## CaLi2Pb2Y in P-3m1, trigonal
vdW-DF2 results
density of states within about 0.2 eV of the Fermi level: 0.457 states/eV per atom

## Sc5Sb4Te in Immm
DFT-r2SCAN results
density of states within about 0.2 eV of the Fermi level: 0.254 states/eV per atom

## O6Pt3Tc in Cmmm, orthorhombic
DFT-PBEsol results
density of states within about 0.2 eV of the Fermi level: 0.454 states/eV per atom

## Cu2O4Sn in C2/m, monoclinic, using the Cd2SnO4 cell parameters
DFT-PBEsol results
density of states within about 0.2 eV of the Fermi level: 0.984 states/eV per atom

## IrPt3Si4Zr2 in P-4m2, tetragonal
DFT (LDA) results
density of states within about 0.2 eV of the Fermi level: 0.206 states/eV per atom

## Pt3Ge in I4/mcm, at 9 GPa
revTPSS results
remark: doubtful: the average over energy may be far from the value at the Fermi level itself, and can even change the other way
density of states within about 0.2 eV of the Fermi level: 0.244 states/eV per atom

## cubic perovskite SrNbO3 in Pm-3m, at 10 GPa
DFT-HSE06 results
density of states within about 0.2 eV of the Fermi level: 0.161 states/eV per atom

## Bi2Zn3 in P-3m1, trigonal
DFT-r2SCAN results
density of states within about 0.2 eV of the Fermi level: 0.326 states/eV per atom

## CuLaPb in P63mc, hexagonal, under biaxial strain of +1.5% in the (10-10) plane
DFT-HSE06 results
density of states within about 0.2 eV of the Fermi level: 0.147 states/eV per atom
energy relative to the unstrained cell: 3.933 meV/atom
mean in-plane stress, positive in tension: 1.613 GPa

## BaTaO3 in Pm-3m
DFT-PBEsol results
density of states within about 0.2 eV of the Fermi level: 0.229 states/eV per atom
shear modulus (Hill average): 100.2 GPa
Young's modulus (Hill average): 257.1 GPa
elastic constant C11: 391.1 GPa
elastic constant C12: 100.0 GPa
elastic constant C44: 77.78 GPa

## CoInMn2N in P4/mmm, tetragonal, under biaxial strain of +2% in the (001) plane
DFT-PBEsol results
density of states within about 0.2 eV of the Fermi level: 1.020 states/eV per atom
spin polarisation near the Fermi level: -8.68 %
largest spin moment on one atom: 1.688 μB
mean in-plane stress, positive in tension: 7.345 GPa

## U2Ti in P6/mmm
optB88-vdW results
density of states within about 0.2 eV of the Fermi level: 1.532 states/eV per atom
mean Fermi velocity: 2.129 10⁵ m/s

## AuCuPtSc in Pmmm, orthorhombic, under biaxial strain of +2.25% in the (001) plane
DFT-PBEsol results
density of states within about 0.2 eV of the Fermi level: 0.545 states/eV per atom
mean Fermi velocity: 4.443 10⁵ m/s
energy relative to the unstrained cell: 6.692 meV/atom
mean in-plane stress, positive in tension: 3.631 GPa

## GePtZn2 in P63/mmc, hexagonal, under biaxial strain of +1.5% in the (0001) plane
DFT-PBEsol results
density of states within about 0.2 eV of the Fermi level: 0.163 states/eV per atom
energy relative to the unstrained cell: 6.877 meV/atom
mean in-plane stress, positive in tension: 4.638 GPa

## S2Te4V3 in P3m1, trigonal
DFT (LDA) results
density of states within about 0.2 eV of the Fermi level: 1.045 states/eV per atom
spin polarisation near the Fermi level: -5.81 %
largest spin moment on one atom: 0.515 μB

## titanium triselenide in Cmcm, orthorhombic, under biaxial strain of +1.2% in the (010) plane
GFN1-xTB (tight binding) results
density of states within about 0.2 eV of the Fermi level: 0.212 states/eV per atom
energy relative to the unstrained cell: 1.904 meV/atom
mean in-plane stress, positive in tension: 1.484 GPa